Task: estimate the transition-state theory on RPBE with r²SCAN+rVV10's prefactor result for one Ag adatom on the W(110) surface biaxially compressed by 3% (remark: not checked against measurements).
Answer: adatom hop rate per path along the easy diffusion direction at 25 °C 1.6e+09 s⁻¹, adatom hop rate per path along the easy diffusion direction at 100 °C 5.5e+09 s⁻¹ and adatom hop rate per path along the easy diffusion direction at 250 °C 2.2e+10 s⁻¹

Task: estimate the transition-state theory on RPBE result for a single Co adatom on Mo(110) with Cu in a quarter of its top layer (remark: not checked against measurements; functionals disagree on its spin; the added element's arrangement is assumed; the prefactor is assumed, and may be tenfold off).
Answer: adatom hop rate per path along the easy diffusion direction at 25 °C 53 s⁻¹, adatom hop rate per path along the easy diffusion direction at 100 °C 11000 s⁻¹, adatom hop rate per path along the easy diffusion direction at 250 °C 5.3e+06 s⁻¹ and adatom hop rate per path along the easy diffusion direction at 400 °C 1.8e+08 s⁻¹

Q: What does transition-state theory on r²SCAN+rVV10 with PBEsol's prefactor give for a single cobalt adatom on Cu(100) whose surface layer is a quarter Ru (remark: not checked against measurements; the program warned about an electronic state; the slab's magnetism may be an artefact; the added element's arrangement is assumed)?
A: The adatom hop rate per path along the easy diffusion direction at 25 °C is 4.0 s⁻¹, the adatom hop rate per path along the easy diffusion direction at 100 °C is 1100 s⁻¹, the adatom hop rate per path along the easy diffusion direction at 250 °C is 620000 s⁻¹ and the adatom hop rate per path along the easy diffusion direction at 400 °C is 2.1e+07 s⁻¹.

Task: estimate the transition-state theory on HSE06//r²SCAN+rVV10 with r²SCAN+rVV10's prefactor result for a single W adatom on monolayer WS2 under 1.5% of biaxial tension (remark: the same calculation in r2SCAN+rVV10 missed its lab check on barriers; the adatom is metastable, as it's lower once it enters or rearranges the surface).
Answer: adatom hop rate per path along the easy diffusion direction at 25 °C 6.6e+07 s⁻¹, adatom hop rate per path along the easy diffusion direction at 100 °C 6.4e+08 s⁻¹, adatom hop rate per path along the easy diffusion direction at 250 °C 8.5e+09 s⁻¹ and adatom hop rate per path along the easy diffusion direction at 400 °C 3.6e+10 s⁻¹

Q: What does transition-state theory on r²SCAN+rVV10 give for an individual P atom on the (0001) surface of Ru (remark: this method missed its lab check on barriers)?
A: The adatom hop rate per path along the easy diffusion direction at 25 °C is 31000 s⁻¹, the adatom hop rate per path along the easy diffusion direction at 100 °C is 1.4e+06 s⁻¹, the adatom hop rate per path along the easy diffusion direction at 250 °C is 1.2e+08 s⁻¹ and the adatom hop rate per path along the easy diffusion direction at 400 °C is 1.3e+09 s⁻¹.

Q: What does transition-state theory on PBEsol with r²SCAN+rVV10's prefactor give for a single Ru adatom on monolayer h-BN under 3% of biaxial tension (remark: the same calculation in r2SCAN+rVV10 missed its lab check on barriers)?
A: The adatom hop rate per path along the easy diffusion direction at 25 °C is 200 s⁻¹, the adatom hop rate per path along the easy diffusion direction at 100 °C is 22000 s⁻¹, the adatom hop rate per path along the easy diffusion direction at 250 °C is 4.8e+06 s⁻¹ and the adatom hop rate per path along the easy diffusion direction at 400 °C is 9.5e+07 s⁻¹.

Q: What does transition-state theory on HSE06//r²SCAN+rVV10 with r²SCAN+rVV10's prefactor give for one adsorbed Ge atom on the bare (10-10) surface of GaN (remark: the same calculation in r2SCAN+rVV10 missed its lab check on barriers; the adatom is metastable, as it's lower once it enters or rearranges the surface; assumes that the spin changes freely along the path)?
A: The adatom hop rate per path along the easy diffusion direction at 25 °C is 380 s⁻¹, the adatom hop rate per path along the easy diffusion direction at 100 °C is 40000 s⁻¹, the adatom hop rate per path along the easy diffusion direction at 250 °C is 7.9e+06 s⁻¹ and the adatom hop rate per path along the easy diffusion direction at 400 °C is 1.5e+08 s⁻¹.

Task: estimate the transition-state theory on r²SCAN+rVV10 result for an individual Mn atom on the (0001) surface of Mg (remark: this method missed its lab check on barriers; only a scale, as the barrier is under 3 kT).
Answer: adatom hop rate per path along the easy diffusion direction at 25 °C 8.6e+11 s⁻¹, adatom hop rate per path along the easy diffusion direction at 100 °C 9.7e+11 s⁻¹, adatom hop rate per path along the easy diffusion direction at 250 °C 1.1e+12 s⁻¹ and adatom hop rate per path along the easy diffusion direction at 400 °C 1.2e+12 s⁻¹

Q: What does transition-state theory on HSE06//r²SCAN+rVV10 give for a single N atom on bare low-quartz SiO2(0001) whose surface is closed by siloxane bridges (remark: the same calculation in r2SCAN+rVV10 missed its lab check on barriers; the adatom is metastable, as it's lower once it enters or rearranges the surface; the prefactor is assumed, and may be tenfold off; only a scale, as the barrier is under 3 kT)?
A: The adatom hop rate per path along the easy diffusion direction at 25 °C is 6e+12 s⁻¹, the adatom hop rate per path along the easy diffusion direction at 100 °C is 7.5e+12 s⁻¹, the adatom hop rate per path along the easy diffusion direction at 250 °C is 1.1e+13 s⁻¹ and the adatom hop rate per path along the easy diffusion direction at 400 °C is 1.4e+13 s⁻¹.

Q: What does transition-state theory on r²SCAN+rVV10 with rev-vdW-DF2's prefactor give for one adsorbed O atom on the bare (110) surface of RuO2 (remark: this method missed its lab check on barriers; the slab's magnetism may be an artefact)?
A: The adatom hop rate per path along the easy diffusion direction at 25 °C is 2.4e-12 s⁻¹, the adatom hop rate per path along the easy diffusion direction at 100 °C is 1.8e-07 s⁻¹, the adatom hop rate per path along the easy diffusion direction at 250 °C is 0.067 s⁻¹ and the adatom hop rate per path along the easy diffusion direction at 400 °C is 82 s⁻¹.

Task: estimate the transition-state theory on PBEsol with r²SCAN+rVV10's prefactor result for one Al adatom on the Ir(111) surface biaxially compressed by 3% (remark: not checked against measurements; only a scale, as the barrier is under 3 kT).
Answer: adatom hop rate per path along the easy diffusion direction at 400 °C 2.2e+11 s⁻¹

Task: estimate the transition-state theory on PBEsol with r²SCAN+rVV10's prefactor result for one Ag adatom on the Al(111) surface biaxially compressed by 3% (remark: not checked against measurements; only a scale, as the barrier is under 3 kT).
Answer: adatom hop rate per path along the easy diffusion direction at 25 °C 1.3e+11 s⁻¹, adatom hop rate per path along the easy diffusion direction at 100 °C 2.1e+11 s⁻¹, adatom hop rate per path along the easy diffusion direction at 250 °C 3.5e+11 s⁻¹ and adatom hop rate per path along the easy diffusion direction at 400 °C 4.7e+11 s⁻¹

Task: estimate the transition-state theory on RPBE with r²SCAN+rVV10's prefactor result for one adsorbed Pt atom on the bare (100) surface of TaC (remark: the same calculation in r2SCAN+rVV10 missed its lab check on barriers).
Answer: adatom hop rate per path along the easy diffusion direction at 25 °C 4.5e+06 s⁻¹, adatom hop rate per path along the easy diffusion direction at 100 °C 5.4e+07 s⁻¹, adatom hop rate per path along the easy diffusion direction at 250 °C 9.3e+08 s⁻¹ and adatom hop rate per path along the easy diffusion direction at 400 °C 4.5e+09 s⁻¹

Q: What does transition-state theory on r²SCAN+rVV10 with RPBE's prefactor give for an individual Sb atom on the (111) surface of Ni (remark: this method missed its lab check on barriers)?
A: The adatom hop rate per path along the easy diffusion direction at 25 °C is 4.7e+10 s⁻¹.

Task: estimate the transition-state theory on HSE06//r²SCAN+rVV10 with r²SCAN+rVV10's prefactor result for a single In adatom on monolayer MoTe2 (remark: the same calculation in r2SCAN+rVV10 missed its lab check on barriers; only a scale, as the barrier is under 3 kT).
Answer: adatom hop rate per path along the easy diffusion direction at 400 °C 1.3e+11 s⁻¹

Task: estimate the transition-state theory on PBEsol result for one Ti adatom on the Rh(111) surface biaxially compressed by 3% (remark: not checked against measurements).
Answer: adatom hop rate per path along the easy diffusion direction at 25 °C 1.1e+08 s⁻¹, adatom hop rate per path along the easy diffusion direction at 100 °C 8.3e+08 s⁻¹, adatom hop rate per path along the easy diffusion direction at 250 °C 8.6e+09 s⁻¹ and adatom hop rate per path along the easy diffusion direction at 400 °C 3.2e+10 s⁻¹